DFT results

1. cadmium zinc selenide (Cd5Zn2Se7) (R3m), silver-on-cadmium substitution (site 3 of 5), dopant: Ag, 20%: LDA computed energy separation between the highest filled and lowest empty states 0.000 eV
2. gallium aluminum phosphide (Ga3AlP4) (P3m1), neutral gallium-on-phosphorus antisite (site 3 of 8), 48-site supercell: r2SCAN+D3(BJ) computed energy separation between the highest filled and lowest empty states 0.000 eV
3. Ga3NAs2 (Pmm2): HSE06 computed energy separation between the highest filled and lowest empty states 0.000 eV
4. Ge2Si3 (I-4m2), neutral germanium vacancy defect (next to 2 Ge and 2 Si), 50-site supercell: GFN1-xTB (tight binding) computed energy separation between the highest filled and lowest empty states 0.000 eV
5. In4NPAs2 (Pm), zinc-on-indium substitution (site 1 of 4), site fraction 1/16: vdW-DF2 computed energy separation between the highest filled and lowest empty states 0.000 eV
6. chalcopyrite zinc germanium phosphide, copper-on-germanium substitution, site fraction 1/8: HSE06 (remark: doubtful: a missing or small moment may come from starting with too little spin, or none) computed energy separation between the highest filled and lowest empty states 0.000 eV
7. LaLu2TaO7 (Cmcm), W substituting for Ta, 1 in 4: HISS computed energy separation between the highest filled and lowest empty states 2.794 eV, total spin moment ms of the cell 1 μ_B, maximum spin magnetic moment on a single atom 0.550 μ_B
8. Ge3STe2 (P1): LDA computed energy separation between the highest filled and lowest empty states 0.031 eV
9. MgCu2GeTe4 (I-42m): HSE06 computed energy separation between the highest filled and lowest empty states 1.012 eV
10. scandium indium selenide (ScInSe2) (R3m): optB88-vdW computed energy separation between the highest filled and lowest empty states 0.000 eV
11. alpha-lanthanum metaborate, arsenic-on-oxygen substitution (site 1 of 3), site fraction 1/36: PBEsol computed energy separation between the highest filled and lowest empty states 1.043 eV
12. alumina (Al2O3) (Pm), nitrogen-on-oxygen substitution (site 8 of 9), site fraction 1/18: HSE06 computed energy separation between the highest filled and lowest empty states 3.255 eV, total spin moment ms of the cell 1 μ_B, maximum spin magnetic moment on a single atom 0.648 μ_B
13. In3Ga3P2As4 (P3m1), neutral phosphorus-on-gallium antisite (site 3 of 3), 48-site supercell: HSE06 computed energy separation between the highest filled and lowest empty states 0.000 eV
14. Sr-Sn compound SrSn2 (P-3m1), bismuth-on-tin substitution, site fraction 1/18: r²SCAN computed energy separation between the highest filled and lowest empty states 0.000 eV
15. orthorhombic magnesium metasilicate perovskite, molybdenum-on-magnesium substitution, site fraction 1/8: TPSS computed energy separation between the highest filled and lowest empty states 1.828 eV
16. zinc aluminum tin oxide (ZnAl2SnO6) (R3), neutral zinc-on-aluminum antisite (site 2 of 2), 40-site supercell: DSH computed energy separation between the highest filled and lowest empty states 0.000 eV, total spin moment ms of the cell 1 μ_B, maximum spin magnetic moment on a single atom 0.201 μ_B
17. Lu4PtCd (F-43m), neutral Cd interstitial, 24-atom cell: HSE06 (remark: doubtful: the moment doesn't fit the electron count, so bands are partly filled on this k-mesh) computed energy separation between the highest filled and lowest empty states 0.000 eV, total spin moment ms of the cell 2.25 μ_B, maximum spin magnetic moment on a single atom 0.084 μ_B
18. PtSbAs (P2_13), neutral arsenic-on-platinum antisite, 48-site supercell: HSE06 computed energy separation between the highest filled and lowest empty states 0.000 eV
19. Cd5ZnSTe5 (P3m1), neutral cadmium vacancy defect (site 3 of 5), 36-site supercell: GAM computed energy separation between the highest filled and lowest empty states 0.000 eV
20. Fe3B7O13Cl (R3c), neutral B vacancy (site 3 of 3), 48-atom cell: HSE06 computed energy separation between the highest filled and lowest empty states 1.579 eV, total spin moment ms of the cell 27 μ_B, maximum spin magnetic moment on a single atom 3.906 μ_B
21. Si5Ge4Sn (C2), antimony-on-tin substitution, dopant: Sb, 25%: r²SCAN computed energy separation between the highest filled and lowest empty states 0.000 eV
22. InGaSSe (R3m), germanium-on-gallium substitution (next to 1 In and 3 Se), site fraction 1/8: M05-2X computed energy separation between the highest filled and lowest empty states 0.000 eV
23. neptunium hexaboride (NpB6) (P4/mmm), neutral boron vacancy defect (site 1 of 2), 28-site supercell: BEEF-vdW computed energy separation between the highest filled and lowest empty states 0.000 eV
24. SnSi8C (P1), neutral tin self-interstitial, 30-site supercell: r2SCAN+rVV10 computed energy separation between the highest filled and lowest empty states 0.000 eV